Computed values

Within HSE06 hybrid DFT, orthorhombic Zn<sub>2</sub>TaN<sub>3</sub> (space group Cmc2<sub>1</sub>, no. 36) is found to have a minimum direct CB1–CB2 splitting near the CBM (HSE06, up to 5 eV) of 0.31 eV.

Within HSE06 hybrid DFT, orthorhombic TaVO<sub>5</sub> (space group Pnma, no. 62) is found to have a minimum direct CB1–CB2 splitting near the CBM (HSE06, up to 5 eV) of 0.07 eV.